Calculated properties

Task: estimate the DFT (PBEsol) result for Sb substituting for Cd in SnCdSe2 (P4/mmm) (1 in 8).
Answer: density of states within about 0.4 eV of the Fermi energy 0.205 states/eV per atom

Q: What does HISS give for Zr4Ru7Ge6 (Im-3m)?
A: The density of states within about 0.4 eV of the Fermi energy is 0.119 states/eV per atom.

Q: What does GFN1-xTB (tight binding) give for Ti4CO5 (#2)?
A: The density of states within about 0.4 eV of the Fermi energy is 1.386 states/eV per atom.

Task: estimate the r2SCAN meta-GGA result for Fe2NiSn3 (#65).
Answer: density of states within about 0.4 eV of the Fermi energy 0.637 states/eV per atom, spin polarization near the Fermi level -23.32 % and highest spin moment of any atom 2.575 μB

Task: estimate the rMS-RPBEl result for Hf6InGaN (#216).
Answer: density of states within about 0.4 eV of the Fermi energy 0.756 states/eV per atom and mixing energy relative to Hf6In2N and Hf6Ga2N in the Fm-3m structure 7.513 meV atom⁻¹

Task: estimate the DFT (PBEsol) result for a neutral Al-on-Au antisite in Mg3Y3Au2Al (P-62m) (27-atom cell).
Answer: density of states within about 0.4 eV of the Fermi energy 0.622 states/eV per atom

Q: What does HISS give for indium-site mercury in MgHf4InC2 (#187) (substitution level 1/4)?
A: The density of states within about 0.4 eV of the Fermi energy is 0.353 states/eV per atom.

Q: What does r²SCAN+SOC give for barium-site lanthanum in BaCa2Au2 (#36) (substitution level 1/6)?
A: The density of states within about 0.4 eV of the Fermi energy is 0.681 states/eV per atom.

Q: What does sX-LDA give for a neutral Pd interstitial in Pd3AuSn2Sb6 (R-3) (24-atom cell)?
A: The density of states within about 0.4 eV of the Fermi energy is 0.388 states/eV per atom.

Task: estimate the r²SCAN+SOC result for sulfur-site phosphorus in WC-type hafnium monosulfide (substitution level 1/18).
Answer: density of states within about 0.4 eV of the Fermi energy 0.181 states/eV per atom

Q: What does vdW-DF3-opt2 give for Al substituting for Ta in Ta2GaC MAX phase (P63/mmc) (1 in 16)?
A: The density of states within about 0.4 eV of the Fermi energy is 0.347 states/eV per atom.

Q: What does r²SCAN+D3(BJ) give for selenium-site bismuth (next to 3 Zr) in Zr2TiSe3Te3 (#8) (substitution level 1/9)?
A: The density of states within about 0.4 eV of the Fermi energy is 0.313 states/eV per atom.

Task: estimate the r²SCAN+rVV10 result for PtCuTe4 (#10).
Answer: density of states within about 0.4 eV of the Fermi energy 0.498 states/eV per atom

Task: estimate the HSE06 hybrid DFT result for gallium-site lead (4-fold site) in Sr2Ni4Ga3Sn (#21) (substitution level 1/9).
Answer: density of states within about 0.4 eV of the Fermi energy 0.411 states/eV per atom

Q: What does HSE06 hybrid DFT give for a neutral missing silver atom in Sr2PdAg (#11) (supercell size: 32 atoms)?
A: The density of states within about 0.4 eV of the Fermi energy is 0.418 states/eV per atom.

Task: estimate the DFT (PBEsol) result for nickel-site iron in Co2NiAg (#123) (substitution level 1/8).
Answer: density of states within about 0.4 eV of the Fermi energy 1.267 states/eV per atom, spin polarization near the Fermi level -75.68 %, total magnetization of the cell 34.02 μB and highest spin moment of any atom 2.720 μB